Calculated properties

DFT-PBEsol predicts that SrP2PtO6 in R-3m has an onset of strong absorption (10 per μm) of 4.032 eV.
DFT-r2SCAN predicts that GeSiC in No. 119 has a formation energy of 0.32 eV per atom.
DFT-PBEsol predicts that CoPt2Pd in No. 123 (on the lattice of CoPt2Ni) (remark: doubtful) has a magnetocrystalline anisotropy (positive for an easy axis) of 1.197 meV/atom and a magnetocrystalline anisotropy per volume (positive for an easy axis) of 14.90 MJ/m³.
DD-r2SCANH predicts that C3H12GaN in R3m (at 4 GPa) has a calculated band gap of 8.48 eV.
MACE-MPA-0 (machine-learned potential) predicts that NaLaHf2O6 in No. 123 has a bulk modulus of 173 GPa.
DFT-r2SCAN predicts that MgAu2CoC in No. 123 has a transverse speed of sound in a polycrystal of 1.741 km/s and an elastic Debye temperature of 240.2 K.
DFT-PBEsol predicts that Au2PdIn in I4/mmm has a formation energy of -0.28 eV per atom.
DFT-r2SCAN gives Co5CuIn6 in No. 65 (remark: doubtful) a bulk modulus of 119 GPa.
SevenNet-0 (machine-learned potential) gives Hf4Si2CN in No. 164 a shear modulus (Hill average) of 67.72 GPa, a Young's modulus (Hill average) of 178.7 GPa, an elastic constant C11 of 243.1 GPa, an elastic constant C12 of 122.4 GPa, an elastic constant C13 of 133.0 GPa and an elastic constant C33 of 224.1 GPa.
PET-OMAD-S (machine-learned potential) predicts that Cu3In2Bi in Amm2 has a volume of 18.9 Å³ per atom.
PET-OMat-S (machine-learned potential) gives ScNi2B2C in No. 139 a shear modulus (Hill average) of 71.24 GPa, a Young's modulus (Hill average) of 190.1 GPa, an elastic constant C11 of 272.0 GPa, an elastic constant C12 of 156.7 GPa, an elastic constant C13 of 131.1 GPa and an elastic constant C33 of 339.7 GPa.
DFT-r2SCAN predicts that Sr3Hg2P4 in No. 12 has a bulk modulus of 54 GPa.
DFT-r2SCAN predicts that HgPbZnCdS4 in No. 8 has a volume of 25.4 Å³ per atom.
HSE12s predicts that V12Cu3Ni in No. 139 (on the lattice of Ti12Cu3Ni) has a calculated band gap of 0.00 eV.
mBEEF gives Mg2PdAl in No. 123 a volume of 16.7 Å³ per atom.
PET-MAD-S 1.6 (machine-learned potential) gives LaPtGa2 in No. 63 a bulk modulus of 76 GPa.